[r2SCAN] amorphous InGaO_x (In/Ga = 1/1), O atom (bonded to 3 Ga; 3.10 Å from the defect) at an O vacancy (charge 0; the missing O was bonded to 3 Ga; nearest metals Ga at 1.5 Å, Ga at 1.6 Å, Ga at 2.4 Å, In at 3.4 Å and Ga at 3.4 Å) (remark: such values missed their lab check; a learned potential made the glass): quadrupole coupling C_Q of ¹⁷O = 6.08 MHz, field-gradient asymmetry η = 0.13
[r2SCAN with semicore states] amorphous InGaO_x (In/Ga = 1/2), O atom (bonded to 2 In and 1 Ga at 1.87 to 2.15 Å), quenched sample no. 6, free of defects (remark: such values missed their lab check; a learned potential made the glass): quadrupole coupling C_Q of ¹⁷O = 4.07 MHz
[LAK on r2SCAN geometries] amorphous InGaO_x (In/Ga = 2/1), O atom (bonded to 5 In at 2.16 to 2.60 Å), quenched sample no. 3, free of defects (remark: such values missed their lab check; a learned potential made the glass): quadrupole coupling C_Q of ¹⁷O = 1.83 MHz
[LAK on r2SCAN geometries] amorphous In-Ga-Zn oxide (In:Ga:Zn = 3:2:1), O atom (bonded to 3 In and 1 Ga; 2.80 Å from the defect) at an O vacancy with two H 2.1 and 4.1 Å away (charge +2; as one H on metal and a hydroxyl; the missing O was bonded to 1 In and 2 Ga; the metals nearest to the vacant site are Ga at 2.4 Å, In at 2.5 Å, Ga at 2.6 Å, In at 3.2 Å and In at 3.3 Å) (remark: such values missed their lab check; a learned potential made the glass; the sign means little, as η is near 1): quadrupole coupling C_Q of ¹⁷O = 1.33 MHz
[LAK on r2SCAN geometries] amorphous InZnO_x (In/Zn = 1/3), O atom (bonded to 1 In and 4 Zn; 3.95 Å from the defect) at an O vacancy holding one H (charge -1; as H on metal; the missing O was bonded to 1 In and 3 Zn; nearest metals In at 1.5 Å, Zn at 1.8 Å, Zn at 1.9 Å, Zn at 2.2 Å and In at 3.3 Å) (remark: such values missed their lab check; a learned potential made the glass; it may ionize in a larger cell; metals trap two of the electrons, and in HSE06 such forms are almost never as stable as charge +1; the sign means little, as η is near 1): quadrupole coupling C_Q of ¹⁷O = -1.55 MHz
[HSE06 on r2SCAN geometries] amorphous GaZnO_x (Ga/Zn = 1/1), O atom (bonded to 1 Ga and 3 Zn; 3.88 Å from the defect) at interstitial H (charge -1; as H on metal; nearest metals Zn at 1.7 Å, Zn at 1.7 Å, Ga at 2.6 Å, Ga at 3.0 Å and Zn at 3.4 Å) (remark: such values missed their lab check; a learned potential made the glass; the structure isn't a minimum in HSE06; usually not the lowest form at this charge): quadrupole coupling C_Q of ¹⁷O = -3.67 MHz
[LAK on r2SCAN geometries] amorphous InGaZnO_x (In/Ga/Zn molar ratio 1/4/1), O atom (bonded to 3 Ga; 1.97 Å from the defect) at interstitial H (charge +1; as a hydroxyl; nearest metals Ga at 2.5 Å, Ga at 2.6 Å, Ga at 2.6 Å, Ga at 3.1 Å and Ga at 3.2 Å) (remark: such values missed their lab check; a learned potential made the glass): quadrupole coupling C_Q of ¹⁷O = 4.65 MHz
[LAK on r2SCAN geometries] melt-quenched amorphous InGaZnO4 (quench rate 3 K/ps), O atom (of a hydroxyl; neighbours Ga at 1.90 Å (which has 4 O), Zn at 2.03 Å (4 O), Zn at 2.15 Å (5 O); H at 1.022 Å; 1.02 Å from the defect) at interstitial H (charge -1; as a hydroxyl; nearest metals Ga at 2.3 Å, Zn at 2.4 Å, Zn at 2.5 Å, Zn at 2.6 Å and In at 2.6 Å) (remark: such values missed their lab check; a learned potential made the glass; it may ionize in a larger cell; metals trap two of the electrons, and in HSE06 such forms are almost never as stable as charge +1; the sign means little, as η is near 1): quadrupole coupling C_Q of ¹⁷O = -4.00 MHz, field-gradient asymmetry η = 0.96
[LAK on r2SCAN geometries] amorphous GaZnO_x (Ga/Zn = 5/1), O atom (bonded to 3 Ga at 1.86 to 1.90 Å), quenched sample no. 5, free of defects (remark: such values missed their lab check; a learned potential made the glass): quadrupole coupling C_Q of ¹⁷O = 5.92 MHz
[HSE06 on r2SCAN geometries] amorphous InGaZnO_x (In/Ga/Zn molar ratio 1/1/2), O atom (bonded to 1 In and 2 Zn; 3.04 Å from the defect) at interstitial H (charge +1; as a hydroxyl; nearest metals Ga at 2.5 Å, In at 2.6 Å, In at 2.7 Å, Ga at 2.9 Å and Zn at 3.0 Å) (remark: such values missed their lab check; a learned potential made the glass): quadrupole coupling C_Q of ¹⁷O = 5.30 MHz
[r2SCAN with semicore states] amorphous InZnO_x (In/Zn = 1/2), O atom (bonded to 1 In and 3 Zn at 1.94 to 2.10 Å) (the lower in coupling of 2 such), quenched sample no. 4, free of defects (remark: such values missed their lab check; a learned potential made the glass): quadrupole coupling C_Q of ¹⁷O = -3.23 MHz
[r2SCAN] amorphous In-Zn oxide (In:Zn = 5:1), O atom (bonded to 4 In; 3.59 Å from the defect) at an O vacancy holding two H (charge +2; as one H on metal and a hydroxyl; the missing O was bonded to 3 In; nearest metals In at 1.9 Å, In at 2.2 Å, In at 2.7 Å, In at 3.1 Å and In at 3.3 Å) (remark: such values missed their lab check; a learned potential made the glass): quadrupole coupling C_Q of ¹⁷O = 3.32 MHz, field-gradient asymmetry η = 0.24
[r2SCAN] amorphous InZnO_x (In/Zn = 2/1), O atom (of a hydroxyl; neighbours In at 2.28 Å (which has 6 O), In at 2.36 Å (6 O), In at 2.53 Å (4 O); H at 0.995 Å; 0.99 Å from the defect) at interstitial H (charge -1; as a hydroxyl; nearest metals In at 2.4 Å, In at 2.7 Å, In at 2.7 Å, In at 2.8 Å and Zn at 2.8 Å) (remark: such values missed their lab check; a learned potential made the glass; the structure isn't a minimum in HSE06; it may ionize in a larger cell; metals trap two of the electrons, and in HSE06 such forms are almost never as stable as charge +1): quadrupole coupling C_Q of ¹⁷O = -4.76 MHz, field-gradient asymmetry η = 0.40
[HSE06 on r2SCAN geometries] amorphous In-Ga oxide (In:Ga = 1:5), O atom (bonded to 3 Ga; 3.30 Å from the defect) at an O vacancy holding one H (charge +1; as H on metal; the missing O was bonded to 1 In and 2 Ga; nearest metals Ga at 2.0 Å, In at 2.1 Å, Ga at 3.0 Å, Ga at 3.1 Å and Ga at 3.6 Å) (remark: such values missed their lab check; a learned potential made the glass): quadrupole coupling C_Q of ¹⁷O = 6.15 MHz
[LAK on r2SCAN geometries] amorphous Ga-Zn oxide (Ga:Zn = 2:1), O atom (neighbours Ga at 1.81 Å (which has 4 O), Ga at 1.87 Å (4 O), Zn at 2.05 Å (5 O); 3.09 Å from the defect) at an O vacancy holding one H (charge +1; as H on metal; the missing O was bonded to 3 Ga; nearest metals Ga at 1.7 Å, Ga at 2.1 Å, Ga at 3.0 Å, Ga at 3.0 Å and Zn at 3.1 Å) (remark: such values missed their lab check; a learned potential made the glass): quadrupole coupling C_Q of ¹⁷O = 4.85 MHz, field-gradient asymmetry η = 0.58
[r2SCAN with semicore states] amorphous GaZnO_x (Ga/Zn = 1/2), O atom (bonded to 1 Ga and 3 Zn at 1.86 to 2.04 Å), quenched sample no. 4, free of defects (remark: such values missed their lab check; a learned potential made the glass): quadrupole coupling C_Q of ¹⁷O = 2.49 MHz
[r2SCAN with semicore states] amorphous InGaZnO_x (In/Ga/Zn molar ratio 1/3/6), O atom (bonded to 1 Ga and 2 Zn at 1.83 to 1.96 Å), quenched sample no. 5, free of defects (remark: such values missed their lab check; a learned potential made the glass): quadrupole coupling C_Q of ¹⁷O = -4.10 MHz
[r2SCAN] amorphous InGaZnO_x (In/Ga/Zn molar ratio 5/1/3), O atom (bonded to 2 In and 2 Zn; 3.05 Å from the defect) at an O vacancy holding two H (charge +2; as one H on metal and a hydroxyl; the missing O was bonded to 2 In and 2 Zn; nearest metals In at 1.9 Å, Zn at 2.1 Å, Zn at 2.2 Å, In at 2.6 Å and Zn at 3.7 Å) (remark: such values missed their lab check; a learned potential made the glass): quadrupole coupling C_Q of ¹⁷O = 2.74 MHz, field-gradient asymmetry η = 0.43
[HSE06 on r2SCAN geometries] amorphous InGaO_x (In/Ga = 3/1), O atom (bonded to 5 In; to 4 In without the defect; 2.71 Å from the defect) at interstitial H (charge -1; as H on metal; nearest metals In at 1.8 Å, In at 1.9 Å, In at 2.9 Å, In at 3.2 Å and In at 3.3 Å) (remark: such values missed their lab check; a learned potential made the glass; usually not the lowest form at this charge): quadrupole coupling C_Q of ¹⁷O = -2.16 MHz
[r2SCAN with semicore states] amorphous InGaZnO_x (In/Ga/Zn molar ratio 2/3/1), O atom (bonded to 2 In, 1 Ga and 1 Zn at 1.84 to 2.25 Å), quenched sample no. 4, free of defects (remark: such values missed their lab check; a learned potential made the glass): quadrupole coupling C_Q of ¹⁷O = 1.90 MHz
[r2SCAN] amorphous GaZnO_x (Ga/Zn = 1/5), O atom (bonded to 1 Ga and 3 Zn; 3.11 Å from the defect) at an O vacancy holding one H (charge -1; as H on metal; the missing O was bonded to 1 Ga and 2 Zn; nearest metals Ga at 1.5 Å, Zn at 1.5 Å, Zn at 1.9 Å, Zn at 3.1 Å and Zn at 3.2 Å) (remark: such values missed their lab check; a learned potential made the glass; it may ionize in a larger cell; metals trap two of the electrons, and in HSE06 such forms are almost never as stable as charge +1): quadrupole coupling C_Q of ¹⁷O = 1.92 MHz, field-gradient asymmetry η = 0.79
[HSE06 on r2SCAN geometries] amorphous InGaZnO_x (In/Ga/Zn molar ratio 5/1/6), O atom (bonded to 1 In, 1 Ga and 1 Zn; 2.89 Å from the defect) (the lower in coupling of 2 such) at an O vacancy (charge 0; the missing O was bonded to 4 Zn; nearest metals Zn at 1.6 Å, Zn at 1.6 Å, Zn at 1.7 Å, Zn at 2.1 Å and Ga at 3.5 Å) (remark: such values missed their lab check; a learned potential made the glass): quadrupole coupling C_Q of ¹⁷O = 4.04 MHz
[r2SCAN with semicore states] amorphous-phase In2O3, O atom (bonded to 3 In at 2.07 to 2.21 Å), quenched sample no. 6, free of defects (remark: such values missed their lab check; a learned potential made the glass): quadrupole coupling C_Q of ¹⁷O = 3.29 MHz
[HSE06 on r2SCAN geometries] amorphous InZnO_x (In/Zn = 1/5), O atom (bonded to 4 Zn; 3.04 Å from the defect) at an O vacancy (charge 0; the missing O was bonded to 4 Zn; nearest metals Zn at 1.6 Å, Zn at 1.8 Å, Zn at 1.8 Å, Zn at 2.2 Å and Zn at 2.7 Å) (remark: such values missed their lab check; a learned potential made the glass; it may ionize in a larger cell): quadrupole coupling C_Q of ¹⁷O = -3.58 MHz
[LAK on r2SCAN geometries] amorphous InGaZnO_x (In/Ga/Zn molar ratio 1/2/1), O atom (bonded to 1 In and 2 Ga at 1.84 to 2.15 Å), quenched sample no. 6, free of defects (remark: such values missed their lab check; a learned potential made the glass): quadrupole coupling C_Q of ¹⁷O = 3.87 MHz
[LAK on r2SCAN geometries] amorphous In-Zn oxide (In:Zn = 1:1), O atom (bonded to 3 In; 3.80 Å from the defect) at an O vacancy with one H 2.2 Å away (charge -1; as H on metal; the missing O was bonded to 2 In and 1 Zn; the metals nearest to the vacant site are In at 1.6 Å, In at 1.8 Å, Zn at 2.3 Å, In at 3.2 Å and In at 3.3 Å) (remark: such values missed their lab check; a learned potential made the glass; the structure isn't a minimum in HSE06; it may ionize in a larger cell; metals trap two of the electrons, and in HSE06 such forms are almost never as stable as charge +1): quadrupole coupling C_Q of ¹⁷O = 5.04 MHz
[LAK on r2SCAN geometries] amorphous InGaZnO_x (In/Ga/Zn molar ratio 2/1/3), O atom (of a hydroxyl; neighbours Ga at 1.95 Å (which has 5 O), In at 2.15 Å (6 O); H at 1.011 Å; 1.01 Å from the defect) at interstitial H (charge -1; as a hydroxyl; nearest metals Ga at 2.3 Å, In at 2.7 Å, Zn at 2.7 Å, In at 2.9 Å and In at 3.0 Å) (remark: such values missed their lab check; a learned potential made the glass; the structure isn't a minimum in HSE06; it may ionize in a larger cell; metals trap two of the electrons, and in HSE06 such forms are almost never as stable as charge +1): quadrupole coupling C_Q of ¹⁷O = 4.47 MHz, field-gradient asymmetry η = 0.87
[r2SCAN] amorphous InGaZnO_x (In/Ga/Zn molar ratio 3/1/2), O atom (bonded to 2 In and 2 Zn; 3.49 Å from the defect) at an O vacancy (charge +2; the missing O was bonded to 3 In; nearest metals In at 2.5 Å, In at 2.6 Å, In at 3.0 Å, Zn at 3.2 Å and Zn at 3.4 Å) (remark: such values missed their lab check; a learned potential made the glass): quadrupole coupling C_Q of ¹⁷O = 1.97 MHz, field-gradient asymmetry η = 0.01
[HSE06 on r2SCAN geometries] amorphous InGaZnO_x (In/Ga/Zn molar ratio 2/1/2), O atom (bonded to 2 In, 1 Ga and 1 Zn; 3.22 Å from the defect) at an O vacancy holding two H (charge 0; as two H on metals; the missing O was bonded to 3 In and 1 Zn; nearest metals In at 2.0 Å, Zn at 2.1 Å, In at 2.2 Å, In at 2.3 Å and Zn at 3.6 Å) (remark: such values missed their lab check; a learned potential made the glass): quadrupole coupling C_Q of ¹⁷O = 3.79 MHz
[LAK on r2SCAN geometries] amorphous In-Ga-Zn oxide (In:Ga:Zn = 3:1:1), O atom (bonded to 3 In and 1 Zn; 2.51 Å from the defect) at interstitial H (charge -1; as H on metal; nearest metals In at 1.9 Å, In at 2.0 Å, Zn at 2.7 Å, Ga at 2.9 Å and In at 3.4 Å) (remark: such values missed their lab check; a learned potential made the glass; usually not the lowest form at this charge): quadrupole coupling C_Q of ¹⁷O = 1.00 MHz